Task: estimate the PET-OMAD-S (machine-learned potential) result for orthorhombic ordered MoGe0.5Si1.5 (#39).
Answer: modulus of rigidity (Hill average) 150.5 GPa, Hill-averaged Young's modulus 358.8 GPa, VRH Poisson's ratio 0.192, aggregate compressional wave velocity VP 7.474 km s⁻¹, transverse elastic wave velocity in the polycrystal 4.613 km s⁻¹ and θD^el 633.9 K

Task: estimate the GGA-PBE result for GaAlSbBi (Pmm2).
Answer: modulus of rigidity (Hill average) 23.61 GPa, Hill-averaged Young's modulus 59.58 GPa, aggregate compressional wave velocity VP 3.618 km s⁻¹, transverse elastic wave velocity in the polycrystal 2.056 km s⁻¹ and θD^el 214.8 K